Formula & System & Functional & Remark & Result \\
\hline
monolayer SnSe (SnS type) & under +2% uniaxial strain along the zigzag direction, armchair lattice constant fixed, relaxed from a polar initial structure & GGA-PBEsol & not checked against measurements; the polar form is unstable; another form is lower than the polar one & energy of the valence band top measured from the vacuum level above -4.239 eV; E_CBM − E_vac (top side) -3.655 eV \\
MoS₂ monolayer on a polar single-layer CuBiP₂S₆ substrate & 2×2 on 1×1 supercell, polar layer strained to match, polarization pointing away from MoS₂, which sits on the Cu-free side & optB86b-vdW & not checked against measurements & energy of the valence band top measured from the vacuum level above -6.063 eV; E_CBM − E_vac (top side) -4.446 eV \\
5-layer stack of MoS2 in AbA BcB CaC BcB AbA stacking & stacking listed bottom to top, anions in uppercase & r²SCAN+rVV10 & not checked against measurements & VBM at Γ relative to the vacuum level above -5.439 eV; share of the VBM partial charge density in layer 1 from the bottom 4 %; share of the VBM partial charge density in layer 2 from the bottom 24 %; share of the VBM partial charge density in layer 3 from the bottom 44 %; share of the VBM partial charge density in layer 4 from the bottom 24 %; share of the VBM partial charge density in layer 5 from the bottom 4 % \\
AbA/CaC/BcB/CbC-stacked 4-layer WS₂ & stacking listed bottom to top, anions in uppercase & rev-vdW-DF2 with spin-orbit coupling & not checked against measurements & VBM at Γ relative to the vacuum level above -5.332 eV; share of the VBM partial charge density in layer 1 from the bottom 19 %; share of the VBM partial charge density in layer 2 from the bottom 48 %; share of the VBM partial charge density in layer 3 from the bottom 28 %; share of the VBM partial charge density in layer 4 from the bottom 5 %; E_C − E_vac,top at 0.53 of the Γ→K path -4.334 eV \\